We ran r2SCAN+rVV10 on rock-salt MgO ((111) film clamped to the lattice of TiN, space group R-3m) (remark: not checked against measurements; functionals give different space groups) and found that its computed band-gap energy is 5.54 eV. When the reaction CH3N(CH)NH2* → CH3NCH* + NH2* on Ru(0001) is calculated with r2SCAN+rVV10//rev-vdW-DF2 (remark: the same calculation in rev-vdW-DF2 missed its lab check), the activation energy from the adsorbed reactant is 0.29 eV. When the reaction N2H4* → 2 NH2* on Ir(111) precovered with 1.2 (MeCp) per nm² (1.61 nm² cell) is calculated with harmonic transition-state theory on optB88-vdW//rev-vdW-DF2 (remark: the same calculation in rev-vdW-DF2 missed its lab check on clean surfaces' barriers; any barrier to entering the layer is left out), the log10 of the reactive sticking probability at 300 °C, assuming no blocking by the layer is 0.0. We ran LAK on r2SCAN geometries on an O atom (bonded to 3 In at 2.05 to 2.18 Å) in amorphous oxide with a metal composition of In:Ga:Zn = 10:1:1 (defect-free, quenched sample 2) (remark: such values missed their lab check; a learned potential made the glass) and found that its ¹⁷O C_Q is 3.48 MHz. We ran a collision-limit estimate on ωB97M-V//PBE0-D3(BJ) on the gas-phase reaction [GaH2(OiPr)]2 → 2 GaH2(OiPr) (remark: not checked against measurements) and found that its upper-limit estimate of log10(k_∞ / s⁻¹) at T = 200 °C is -0.9, its upper-limit estimate of log10(k_∞ / s⁻¹) at T = 300 °C is 2.8 and its upper-limit estimate of log10(k_∞ / s⁻¹) at T = 400 °C is 5.4. When the gas-phase reaction Sn(iPr)(NMe2)3 + NH3 → Sn(iPr)(NH2)(NMe2)2 + HNMe2 is calculated with r2SCAN-D4//PBE0-D3(BJ) (remark: not checked against measurements; the barrier from the reactants' complex may be much higher), the one-step activation enthalpy at 298 K relative to the separated reactants is 29.9 kJ/mol. We ran LAK on r2SCAN geometries on a Ga atom (bonded to 4 O; 2.59 Å from the defect) at interstitial H (charge -1; as a hydroxyl; nearest metals Ga at 2.4 Å, Zn at 2.6 Å, Ga at 2.6 Å, Ga at 2.6 Å and In at 2.9 Å) in amorphous In-Ga-Zn oxide (In:Ga:Zn = 2:1:1) (remark: such values missed their lab check; a learned potential made the glass; the structure isn't a minimum in HSE06; metals trap two of the electrons, and in HSE06 such forms are almost never as stable as charge +1; includes a lasting rearrangement of the glass) and found that its C_Q(⁷¹Ga) is -7.5 MHz. We ran r2SCAN on r2SCAN+rVV10 geometries on an O atom (bonded to 2 O) of intact adsorbed O3 on a-Si3N4 with 4.3 NH2 sites and 4.3 NH sites per nm² of surface (coverage 0.86 per nm²) (remark: one small patch, and a learned potential made the glass; the surface is metastable, as it has a lower form; at best metastable, as a reacted form is lower) and found that its O Bader charge (ground state) is -0.09 e. When an interstitial nitrogen impurity at the (113) twin interface in C54 TiSi2 (1.4 solute atoms per nm², with a the shortest axis and c the longest) is calculated with PBEsol + Landauer transport (remark: the same calculation in r2SCAN missed its lab check on pure metals' clean boundaries; may not be converged), the added area-specific resistance vs. the undoped boundary is 0.2 fΩ m², the resistance-area product is 1.86 fΩ m², the electron reflection coefficient R (mean) is 52.7 % and the ballistic Landauer conductance per unit area is 0.2839 ×10¹⁵ S/m². When the Pd-Ga compound Pd5Ga3 (Pbam) (r2SCAN structure, axes c < a < b) is calculated with r²SCAN, the ballistic-limit conductance per cross-sectional area, current crossing the (111) plane is 0.450 ×10¹⁵ S/m². When a Cl atom (in Cl3Hf; bonded to Hf; accepting an H bond from O; one of 3 alike) of the adsorbed product of the step O-H* + HfCl4 → O-HfCl3* + HCl on α-quartz SiO2(10-10) with 7.6 vicinal silanols per nm² (coverage 0.76 per nm²) is calculated with HSE06 ΔSCF on r2SCAN+rVV10 geometries (remark: not checked against measurements; the product may have lower forms), the Cl 2p3/2 core-level shift with respect to Hf-bound Cl in gaseous HfCl4 is -1.61 eV. We ran PBEsol on chlorine at the Σ13 (510)[001] symmetric tilt boundary of face-centered cubic Cu (one solute atom per 0.98 nm²) (remark: the same calculation in r2SCAN missed its lab check) and found that its segregation energy at the most stable site, relative to a substitutional site in bulk Cu (negative = favorable segregation) is -1.22 eV. We ran binary-encounter-Bethe (BEB) theory on Hartree-Fock orbitals with an ωB97M-V threshold on gaseous ZnH(tBu) (name: (tert-butyl)hydridozinc) (remark: not checked against measurements) and found that its total electron-impact ionization cross section at 70 eV is 14.1 Å², its total electron-impact ionization cross section at 100 eV is 13.8 Å², its total electron-impact ionization cross section at 200 eV is 11.2 Å², its total electron-impact ionization cross section at 500 eV is 6.79 Å² and its total electron-impact ionization cross section at 1000 eV is 4.23 Å². When a slab model of the monoclinic HfO2 (001) surface (P21/c, free-standing, 6 cation layers) (with 1 × (O replaced by NH) on each face per 26 Å² cell) is calculated with LDA on r2SCAN+rVV10 geometries (remark: not checked against measurements), the surface formation energy (mean of both faces, relative to the crystal and free NH3 and H2O at 0 K) is 2.58 J/m^2, the energy with respect to the bulk monoclinic (P21/c) phase and isolated NH3 and H2O molecules at 0 K is 706.5 meV per cation and the E(products) − E(reactants) per O replaced by NH when the bare slab reacts with NH3 and liberates H2O is 0.967 eV. We ran r2SCAN on r2SCAN+rVV10 geometries on one Ar atom in amorphous phase of HfSiO4 (at one cell's bottleneck, in a ring of 3 Hf, 2 Si and 5 O atoms, centred 2.04 Å from the nearest atom of the undisturbed glass, closest contact Ar to O 2.58 Å) (remark: not checked against measurements; a learned potential made the glass) and found that its E_TS − E_gas for permeation (TS: highest point of the easiest path through the glass, gas: free-gas reference state) is 2.52 eV and its diffusion barrier (highest point on the lowest-barrier path through the glass, relative to the lowest-energy site) is 2.28 eV. We ran r²SCAN on the Σ17 (530)[001] symmetric tilt grain boundary in CsCl-type IrAl and found that its minimum Al–Al separation is 2.54 Å, its minimum Al-Ir distance is 2.46 Å and its minimum Ir–Ir separation is 2.70 Å. When a pair made of an aluminum-on-gallium substitution and the gallium vacancy in GaN (gallium nitride) (charge 0, spin 3/2, about Cs symmetry, nucleus: Ga with 4 N at 1.92 to 1.96 Å, 1.92 Å from the atom with the most spin, mean of 2 alike, the higher in isotropic coupling's size of 2 such) is calculated with r2SCAN on HSE06 geometries (remark: the isotropic part lacks core polarization; in a test radical the isotropic part was over 25% off the all-electron value), the A_iso(⁶⁹Ga) is -32.8 MHz and the axial hyperfine coupling constant b of ⁶⁹Ga (with A∥ = a + 2b) is -0.38 MHz. When the reaction TiBr4* + H* → TiBr3* + HBr* on the N/Ti-terminated TiN(100) surface is calculated with r2SCAN+rVV10//rev-vdW-DF2 (remark: the same calculation in rev-vdW-DF2 missed its lab check; freeing the products takes more than this barrier; only an estimate, as no saddle converged; a reactant or product has no intact minimum), the E_act vs. separately adsorbed reactants is 2.09 eV. When a single gas-phase pair of neutral Re atoms (lowest electronic state found, relative to the separate atoms) is calculated with scalar-relativistic PBE0 (remark: not checked against measurements; lacks spin-orbit coupling, which matters here), the interaction energy at a separation of 1.1 Å is 165.0 eV, the interaction energy at a separation of 1.2 Å is 98.35 eV, the interaction energy at a separation of 1.3 Å is 57.57 eV, the interaction energy at a separation of 1.4 Å is 32.37 eV, the interaction energy at a separation of 1.5 Å is 17.09 eV and the interaction energy at a separation of 1.6 Å is 8.017 eV. When an isolated neutral B–S atom pair (lowest electronic state found, relative to the separate atoms) is calculated with scalar-relativistic MP2 (remark: not checked against measurements), the interaction energy at a separation of 0.3 Å is 881.8 eV, the interaction energy at a separation of 0.35 Å is 614.8 eV, the interaction energy at a separation of 0.4 Å is 438.0 eV, the interaction energy at a separation of 0.45 Å is 319.2 eV, the interaction energy at a separation of 0.5 Å is 238.2 eV and the interaction energy at a separation of 0.6 Å is 142.1 eV. When single In atom on suspended single-layer 1T-SnS2 with one V_S in the top face (where it lands from above, in a periodic sheet of 47 atoms) is calculated with HSE06+rVV10 on r2SCAN+rVV10 geometries, the HOMO energy referenced to vacuum at the atom-bearing face is -5.58 eV and the LUMO level, with the atom-side vacuum level as zero is -4.86 eV. We ran r²SCAN on a free-standing 0.66 nm thick (100) film of CoSi (P213) (12 atomic layers, both faces Co/Si-terminated and cut 0.87 Å above the next Co/Si layer, with 5.2 N atoms/nm² adsorbed in an ordered layer on the top face, 300 K, current along the less conductive in-plane <100> axis) (remark: not checked against measurements; magnetic here, unlike the bulk, perhaps spuriously; functionals differ widely on its moments) and found that its ballistic-limit G/W (chemical potential shift Δμ = -0.2 eV) is 1.94 G₀/nm, its ballistic-limit G/W (chemical potential shift Δμ = -0.1 eV) is 2.20 G₀/nm, its ballistic-limit G/W (chemical potential shift Δμ = +0.1 eV) is 1.93 G₀/nm and its ballistic-limit G/W (chemical potential shift Δμ = +0.2 eV) is 2.07 G₀/nm. We ran r2SCAN with HSE06 band edges on interstitial Ti in ZrO2 (Pca21) (with the pure elements as reservoirs) (remark: a lower state may be missing; not checked against measurements) and found that its formation energy with the Fermi level at midgap is 0.05 eV and its lowest-formation-energy charge state at midgap is 4 e. We ran harmonic transition-state theory on RPBE//rev-vdW-DF2 on the reaction CH3CH2C* → CH3CHC* + H* on Si-terminated ZrSi2(021) (axes c < a < b) and found that its base-10 logarithm of the forward reaction rate constant in s⁻¹ at 200 °C is 3.4, its base-10 logarithm of the forward reaction rate constant in s⁻¹ at 300 °C is 5.0, its base-10 logarithm of the forward reaction rate constant in s⁻¹ at 400 °C is 6.1 and its log10 of the reverse reaction rate per site in s⁻¹ at unit coverages and 300 °C is 6.7.